monoclinic Ba2BiCmO6 [P2_1/c] by r2SCAN => largest spin moment within a sphere 6.25 μB, best other order less best altermagnet -0.6 meV per magnetic atom
orthorhombic Ba(NH3)(BH4)2 [Pnma] by r²SCAN with spin–orbit coupling => valence spin splitting 0.00 meV, valence spin splitting coefficient α 0.00 eV Å, conduction spin splitting 0.00 meV, conduction spin splitting coefficient α 0.00 eV Å
triclinic AgZn3InS5 [P1] by r2SCAN => hole mass (at 12° from b) 0.66 m_e, hole mass (at 12° from the normal to the bc plane) 1.9 m_e, hole mass (at 6° from the normal to the ab plane) 3.2 m_e
tetragonal Fe2NiGaN [P4/mmm] by r2SCAN => wavelength (dip in reflectance) 420 nm, reflectance (dip in reflectance) 43 %
TiNiRuZn [Pmmm] by r2SCAN => states at the Fermi level per eV per atom of its element (Ti 3d) 0.28, states at the Fermi level per eV per atom of its element (Ni 3d) 0.14, states at the Fermi level per eV per atom of its element (Ru 4d) 0.12, states at the Fermi level per eV per atom of its element (Zn 3d) 0.009
tetragonal NbGa2Al [I-4m2] by r2SCAN => mean Bader charge (Nb) 0.40 e, mean Bader charge (Ga) -0.63 e, mean Bader charge (Al) 0.87 e
orthorhombic BaSrCu2As4 [Amm2] by r2SCAN => absorption of a small sphere in water (400 to 700 nm) 20 μm²/μm³, absorption of a small sphere in water (700 to 1350 nm) 6.8 μm²/μm³
monoclinic Ca3Pd4Ga7 [C2/m] by r2SCAN => states at the Fermi level per eV per atom of its element (Ca 3d) 0.28, states at the Fermi level per eV per atom of its element (Pd 4d) 0.18, states at the Fermi level per eV per atom of its element (Ga 4s) 0.049, states at the Fermi level per eV per atom of its element (Ga 4p) 0.37